compound	space group	case	method	remark	result
cristobalite-like GeSe2	I-42d	Sr on Ge's site	DD-RSH-CAM	a charge may not be stable	transition level above valence band (+4/+2) 0.14 eV; transition level below conduction band (+4/+2) 2.71 eV
α-aluminum oxide	-	W in an interstitial position (W_i), net spin moment: 0 μB for charge +4, 1 μB for charge +3	HISS	the same atoms are lower as another defect; one charge is never the lowest (negative U); the spin is unsure; a lower electronic state was found; it has rearranged away from the named sites; this method missed its lab check	transition level above valence band (+4/+3) 3.61 eV; transition level below conduction band (+4/+3) 5.84 eV
ordered AlSb0.125As0.875	F-43m	substitutional Ti impurity at the Al site (TiAl), ordered-alloy host, Wyckoff position 16e, coordinated by 4 As atoms (mean bond length 2.48 Å)	DD-RSH-CAM	less sure for a partly filled d or f shell; a charge may not be stable; this method missed its lab check	transition level above valence band (+1/0) 0.10 eV; transition level below conduction band (+1/0) 1.69 eV
ordered Ga0.875Al0.125As	F-43m	substitutional Sr impurity at the Al site (SrAl), chemically ordered alloy	r2SCAN with HSE06 band edges	spin-orbit coupling matters here, and is left out; this method missed its lab check	transition level above valence band (0/-1) 0.51 eV; transition level below conduction band (0/-1) 0.98 eV
ordered Hf0.5Zr0.5O2	Pc	C–H complex (C_O–H_i), on the O sublattice with 2 Hf and 1 Zr neighbours, average bond length 2.11 Å, total magnetization 1 μB for q = 0 and 0 μB for q = -1, in a metastable structure at q = -1	r2SCAN meta-GGA	one charge is never the lowest (negative U); this method missed its lab check	transition level above valence band (0/-1) 2.08 eV; transition level below conduction band (0/-1) 2.38 eV
C-type yttria	-	substitutional Zn impurity at the Y site (ZnY), Y site with O coordination number 6 and average bond distance 2.28 Å, supercell moment 3 μB for charge +2, 2 μB for charge +1, metastable atomic arrangement for charge +1	HISS	the same atoms are lower as another defect; the spin is unsure; the host itself traps this carrier about as well; this method missed its lab check	transition level above valence band (+2/+1) 1.06 eV; transition level below conduction band (+2/+1) 5.36 eV
zinc-blende aluminum arsenide	-	Al-on-As antisite (AlAs), net spin moment: 3 μB for charge +1, 2 μB for charge 0	DD-r2SCAN	-	transition level above valence band (+1/0) 0.84 eV; transition level below conduction band (+1/0) 1.51 eV
magnesium aluminum oxide spinel	Fd-3m	Ru in an interstitial position (Ru_i)	DD-RSH-CAM	a lower state may be missing; the guest may have taken a host atom's site; less sure for a partly filled d or f shell; the host's gap may be too wide; this method missed its lab check	transition level above valence band (+4/+3) 2.65 eV; transition level below conduction band (+4/+3) 6.58 eV
zinc-blende GaAs	F-43m	interstitial Ta, in its lowest form at each charge	r2SCAN meta-GGA	one charge would lose its carrier to a band	transition level above valence band (+1/0) 1.01 eV; pressure coefficient of the transition level's height above the valence band (+1/0) -8 meV/GPa; pressure coefficient of the transition level's depth below the conduction band (+1/0) 118 meV/GPa
InGaZnO4 (IGZO)	P2/m	Hf–vacancy complex (HfIn–VGa), ordered cations, on the In site with 6 O neighbours (mean 2.19 Å), spin 0 μB at q = +2 and 1 μB at q = +1, metastable configuration at q = +2 and +1	HISS	the same atoms are lower as another defect; the spin is unsure; may be a broken-symmetry spin state; an unsure charge correction; this method missed its lab check	transition level above valence band (+2/+1) 1.30 eV; transition level below conduction band (+2/+1) 2.75 eV
CaF2 (calcium fluoride)	Fm-3m	Pt in an interstitial position (Pt_i)	DD-RSH-CAM	a lower state may be missing; spin-orbit coupling matters here, and is left out; less sure for a partly filled d or f shell; the host's gap may be too wide; this method missed its lab check	transition level above valence band (+2/+1) 6.61 eV; transition level below conduction band (+2/+1) 6.74 eV; transition level above valence band (+1/0) 7.87 eV; transition level below conduction band (+1/0) 5.48 eV; transition level above valence band (0/-2) 9.62 eV; transition level below conduction band (0/-2) 3.73 eV
ordered InAs0.25P0.75	P-43m	Fe in an interstitial position (Fe_i), chemically ordered alloy	HSE06 hybrid DFT	a lower state may be missing; less sure for a partly filled d or f shell; this method missed its lab check	transition level above valence band (+2/+1) 0.64 eV; transition level below conduction band (+2/+1) 0.50 eV
β-Si3N4	P63/m	C on N's site next to Mg on Si's site, in its lowest form at each charge	HSE06 hybrid DFT	not checked against measurements	transition level above valence band (0/-1) 1.59 eV; pressure coefficient of the transition level's height above the valence band (0/-1) 1 meV/GPa; pressure coefficient of the transition level's depth below the conduction band (0/-1) 13 meV/GPa
BiSbTe3	P2/m	substitutional Nb impurity at the Bi site (NbBi), chemically ordered alloy	G0W0 from r2SCAN + r2SCAN+rVV10 relaxation energies	an unsure finite-size correction; spin-orbit coupling matters here, and is left out; less sure for a partly filled d or f shell; a charge may not be stable; not converged with the cell's size; not checked against measurements	transition level above valence band (+2/+1) 0.32 eV
rock-salt lead(II) selenide	Fm-3m	C in an interstitial position (C_i)	DD-RSH-CAM	a lower state may be missing; spin-orbit coupling matters here, and is left out; a charge may not be stable; a less sure level; this method missed its lab check	transition level above valence band (+2/+1) 0.03 eV; transition level below conduction band (+2/+1) 0.50 eV; transition level above valence band (+1/0) 0.09 eV; transition level below conduction band (+1/0) 0.45 eV
wurtzite BeO	P63mc	Rh on Be's site	G0W0 from r2SCAN + r2SCAN relaxation energies	less sure for a partly filled d or f shell; an unsure finite-size correction; the host's gap may be too narrow; not converged with the cell's size; not checked against measurements	transition level above valence band (-2/-3) 8.76 eV